With B2GP-PLYP-D3(BJ)//ωB97X-D3(BJ), we obtain for the gas-phase dissociative ionization e⁻ + Rh(NH2)3 → Rh(NH2)2⁺ + NH2 + 2 e⁻ (remark: not checked against measurements; a ground state's spin is unsure) a 0 K thermochemical threshold energy of 10.99 eV.

With ωB97M-V//ωB97X-D3(BJ), we obtain for the gas-phase ion-pair formation e⁻ + SiBr(NMe2)3 → Si(NMe2)3⁺ + Br⁻ + e⁻ (remark: not checked against measurements) a 0 K thermochemical threshold energy of 5.96 eV.

Calculations on the dipolar dissociation (DD) channel e⁻ + ReOCl → Cl⁻ + [ReO]⁺ + e⁻ (gas phase) with B2GP-PLYP-D3(BJ)//ωB97X-D3(BJ) (remark: not checked against measurements; a ground state's spin is unsure) yield a 0 K thermochemical threshold energy of 10.07 eV.

Calculations on the gas-phase DI process e⁻ + H3PO4 → 2e⁻ + PO(OH)2⁺ + OH (parent molecule: phosphoric acid) with CCSD(T)//ωB97X-D3(BJ) (remark: not checked against measurements) yield a 0 K thermochemical threshold energy of 13.26 eV.